According to LDA, the (100) surface plane of monoclinic Sn2InAu8 (space group C2/m) (t_film = 22.1 Å) has a density of electronic states g(E) within roughly 0.2 eV on either side of the Fermi level of 0.348 states/eV per atom.
At the HISS level, orthorhombic HfEuS3 (space group Pnma) shows a maximum site-projected spin moment of 6.896 μ_B.